First-principles data

We ran PBEsol on HSE06 geometries on Sc on Hf's site next to interstitial H in HfO2 (space group Pca21) (charge -1, spin 1/2, about C1 symmetry, nucleus: Hf with 7 O at 2.04 to 2.26 Å, 2.6 Å from the atom with the most spin) (remark: this charge is never the stable one; the electron may be partly the host's own) and found that its atomic spin population (Voronoi partitioning) is 0.169 electrons.